First-principles data

WC gives a (100) slab of Zn2AlNO2 [Cmc2_1] (14.2 Å film) an ionization energy of 5.6 eV.
DFT-LDA gives the (110) surface of chalcopyrite AgInSe2 [I-42d] (10.7 Å film) an ionization energy of 5.9 eV.